rev-vdW-DF2 gives the elementary step TiF4* + AlH2* → AlH2F* + TiF3* on Al-terminated Al3Ti(110) (remark: the saddle has no imaginary mode on a rigid slab) a Ti-F bond length in the transition state (breaking bond) of 2.91 Å, a transition-state F–Al distance for the bond being formed of 1.96 Å, a net Bader charge of the adsorbate at the transition state of -2.47 e and a ΔE_ZPE‡ for the forward reaction of 0.00 eV.

rev-vdW-DF2 gives the reaction TiNF3* → TiNF2* + F* on N/Ti-terminated TiN(100) a Ti-F bond length in the transition state (breaking bond) of 3.59 Å, an imaginary frequency of the transition state (magnitude, rigid slab) of 129 cm⁻¹, a net Bader charge of the adsorbate at the transition state of -1.52 e and a ΔE_ZPE‡ for the forward reaction of -0.02 eV.

rev-vdW-DF2 predicts that the surface reaction Al(C2H5)2* + TiF4* → Al(C2H5)2F* + TiF3* on the Al-terminated γ-TiAl(110) surface (remark: a reactant or product has no intact minimum) has a Ti-F bond length in the transition state (breaking bond) of 2.71 Å, a transition-state Al–F distance for the bond being formed of 2.08 Å, an imaginary frequency of the transition state (magnitude, rigid slab) of 115 cm⁻¹ and a net Bader charge of the adsorbate at the transition state of -2.32 e.

rev-vdW-DF2 gives the reaction TiF* → Ti* + F* on Si/Ti-terminated Ti5Si3(0001) a Ti-F bond length in the transition state (breaking bond) of 3.45 Å, an imaginary frequency of the transition state (magnitude, rigid slab) of 98 cm⁻¹, a net Bader charge of the adsorbate at the transition state of 0.18 e and a ΔE_ZPE‡ for the forward reaction of -0.01 eV.